{"formula": "MgSc2TiO", "sg": "P4/mmm", "xc": "vdW-DF-C09", "remark": "doubtful: it includes the strain energy of another functional's geometry", "E_f [eV atom⁻¹]": -1.31}
{"formula": "HfZrSnS6", "sg": "P3m1", "xc": "DFT (r2SCAN)", "E_f [eV atom⁻¹]": -1.01}